First-principles data

Within r2SCAN, Si substituting for Co at the coincidence interface of Si-terminated CoSi2(111) with β-Si3N4(0001) (antisite areal density 1/0.49 nm⁻², 4:1 coincidence-site supercell, twisted by 0°, with -1.2% and -1.2% strain on Si3N4) (remark: not checked against measurements; an idealized interface, with no sites tried inside the Si3N4; the fracture surfaces are metastable) is found to have an E_seg,FS (antisite, bulk CoSi2 substitutional site to CoSi2 fracture surface, negative if bound) of -1.26 eV.
Within ωB97M-V/SMD//B3LYP-D4, the fifth transition state in the aqueous cleavage of the Si-N bond of Si(NH2)2F-NHSiH3 (a cluster model of silicon nitride) by HF with HCl (3 further explicit waters, etchant at 1 mol/L, its parts already together, associative path; at this point: Si-N breaks) is found to have a WBI(Si–N_leaving) of 0.06, an IAO charge on the central Si atom of 1.94 e and an IAO partial charge of the leaving nitrogen atom of -1.03 e.
Boron at an interstitial site (B(i)) in diamond (C) (minimum-energy configuration at every charge state) was studied in HSE06, where its minimum eigenvalue of the elastic dipole tensor P(q = +1), electron chemical potential at the VBM (positive for a defect that expands the host) equals 17.2 eV, its middle eigenvalue of the elastic dipole tensor, charge state +1, E_F at the valence band maximum (positive for lattice expansion) equals 27.6 eV and its largest elastic dipole eigenvalue at charge +1, Fermi energy at the valence-band maximum (positive if the lattice expands) equals 50.6 eV.
Within scalar-relativistic r2SCAN, the isolated neutral Ru–I diatomic system (lowest-energy electronic solution found, interaction potential in units of the bare nucleus–nucleus Coulomb energy) (remark: not checked against measurements) is found to have an interatomic screening function at 0.8 Å separation of 0.0155, an interatomic screening function at 0.9 Å separation of 0.0110, an interatomic screening function at 1 Å separation of 0.00795, an interatomic screening function at 1.1 Å separation of 0.00572, an interatomic screening function at 1.2 Å separation of 0.00406 and an interatomic screening function at 1.3 Å separation of 0.00285.
Within HSE06-D3(BJ)//r2SCAN+rVV10, the reaction SiH4(g) → SiH3* + H* (dissociative adsorption) at the two atoms of one dimer (bare Si and bare Si) on clean Ge(001)-2×1, with its top layer of Si (2.56 nm² cell) (remark: not checked against measurements) is found to have an E_ads of the unreacted molecule (negative = bound) of -0.45 eV and a reaction energy relative to the separated reactants of -2.26 eV.
Within r2SCAN, an H atom (neighbours Ga at 1.71 Å (which has 4 O), Ga at 1.92 Å (3 O), Ga at 2.02 Å (5 O); nearest O at 2.31 and 2.40 Å) at an O vacancy holding one H (charge 0; as H on metal; the missing O was bonded to 4 Ga; nearest metals Ga at 1.6 Å, Ga at 2.0 Å, Ga at 2.2 Å, Ga at 2.2 Å and Ga at 3.3 Å) in am-Ga2O3 (remark: a learned potential made the glass; it may ionize in a larger cell; this form is never the stable one in HSE06) is found to have a spin-up minus spin-down s-electron count in the atomic PAW sphere of 0.022 electrons.
A substitutional arsenic impurity at the oxygen site (AsO) in alpha-Al2O3 (R-3c) (charge -1, atom: Al with 5 O at 1.79 to 2.21 Å and 1 As at 2.13 Å, 2.1 Å from the defect) was studied in r2SCAN, where its Al Bader charge q (ground state) equals 2.43 e and its defect-induced change in the Bader charge on aluminum equals -0.08 e.
Within r2SCAN, an O atom (bonded to 4 Zn; 2.70 Å from the defect) at interstitial H (charge -1; as H on metal; nearest metals Zn at 1.7 Å, Zn at 1.7 Å, Zn at 2.9 Å, In at 2.9 Å and Zn at 3.1 Å) in amorphous In-Zn oxide (In:Zn = 1:3) (remark: such values missed their lab check; a learned potential made the glass; usually not the lowest form at this charge) is found to have a ¹⁷O NMR quadrupolar coupling parameter C_Q of 3.39 MHz and an electric-field-gradient (EFG) asymmetry η of 0.45.
Within PBE0-D3(BJ)/SMD//B3LYP-D4 with no outer waters, the 2H⁺/2e⁻ reduction of [SnCl2(OH)3(H2O)]⁻ to [SnCl2(OH)]⁻ and 3 H2O in water (remark: the same calculation in ωB97M-V/SMD missed its lab check; the method's mean absolute error on like measurements is 0.38 V) is found to have a standard electrode potential vs SHE of 0.47 V.
Hf0.5Zr0.5O2 with the monoclinic P21/c structure, Ga acceptors on 6.25% of the cation sublattice, O-site vacancies (1.56%) providing charge compensation (coherent with the (111) plane of the polar phase at +2% biaxial strain, in its own most stable orientation, one SQS supercell (Hf15Zr15Ga2O63)) was studied in r2SCAN+rVV10, where its effective CN of Ga equals 5.0, its average bond length of Ga equals 1.985 Å, its effective CN of Hf equals 6.6, its average bond length of Hf equals 2.121 Å, its effective CN of Zr equals 6.6 and its average bond length of Zr equals 2.132 Å.
A substitutional sulfur impurity neighboring carbon at an interstitial site (S(Si)–C(i)) in diamond cubic Si (Fd-3m) (total spin moment of 1 μB in the +1 charge state and 0 μB in the 0 charge state) was studied in HISS (remark: the same atoms are lower as another defect; such values missed their lab check), where its vertical transition energy for radiative electron capture, initial charge state +1 equals 0.92 eV, its vertical optical transition energy for electron ionization at q = 0 equals 1.21 eV, its vertical emission energy for radiative capture of a hole by the defect in charge state 0 equals 0.22 eV and its optical ionization energy (vertical) for hole detrapping from charge +1 equals 0.51 eV.
A vacancy on the zinc sublattice (VZn) in monoclinic InGaZnO4 (indium gallium zinc oxide) (P2/m) (Ga and Zn ordered in rows, charge +1, spin 1/2, about C1 symmetry, nucleus: In with 6 O at 2.15 to 2.25 Å, 3.97 Å from the atom with the most spin) was studied in PBEsol on HSE06 geometries (remark: the state is in doubt), where its quadrupolar coupling constant C_Q of ¹¹⁵In equals 165 MHz and its spin density integrated over the atom's Voronoi cell equals 0.000 electrons.
Within r2SCAN, an unsupported Ø 2.12 nm nanowire with [2-1-10] axial orientation, made of hexagonal Os (P63/mmc) (longitudinal transport at 300 K, 69 atoms per period) (remark: not checked against measurements; the k-mesh may miscount a channel) is found to have a Sharvin conductance at a Fermi-level offset of -0.2 eV of 53.9 G₀, a Sharvin conductance at a Fermi-level offset of -0.1 eV of 54.0 G₀, a Sharvin conductance at a Fermi-level offset of +0.1 eV of 54.6 G₀ and a Sharvin conductance at a Fermi-level offset of +0.2 eV of 56.2 G₀.
The reaction O-H* + HfI4 → O-HfI3* + HI on non-crystalline TiO2 with 4.1 surface OH groups per square nanometer (1.46 nm² surface unit cell, gas-phase pressure of 10 Pa) was studied in transition-state theory on ωB97M-V//r2SCAN+rVV10 (remark: r2SCAN+rVV10 missed its lab check on sticking probabilities; one patch of a glass that a learned potential made), where its Arrhenius activation energy of the reaction from the adsorbed state at 250 °C equals 0.63 eV, its lg(k/s⁻¹) for the reaction starting from the adsorbed state, 250 °C equals 6.8, its log k_b (base 10, backward reaction, s⁻¹) at 250 °C equals 9.8 and its log10 of the reactive sticking coefficient at 250 °C equals 0.0.
A C atom (bonded to O and Mo, and to 3 Mo of the surface; C-O 1.25 Å, C-Mo 2.26 Å, C-surface Mo 2.07 to 2.62 Å) of intact adsorbed Mo(CO)6 on adsorbate-free Mo(110) (θ = 0.89 nm⁻²) was studied in PBEsol ΔSCF on r2SCAN+rVV10 geometries (remark: its lab check passed, but had no case like this; partly dissociated, with a bond stretched by over 18%), where its C 1s core-level binding energy (CLBE, Fermi-level reference, aligned to one measured peak) equals 285.14 eV.
Within r2SCAN-D4/SMD//B3LYP-D4, the aqueous cleavage of the Si-O bond of Si(OH)-O at a corner of the cage Si4O6, whose other corners bear H (a cluster model of SiO2) by water (microsolvated by 3 additional waters, in pure water, associative channel) (remark: this method missed its lab check) is found to have an activation free energy at 25 °C (largest rise from the reactants or any earlier minimum) of 50.2 kJ mol⁻¹ and a log10 of the pseudo-first-order Eyring rate constant per bond in s⁻¹ at 25 °C in pure water of 4.0.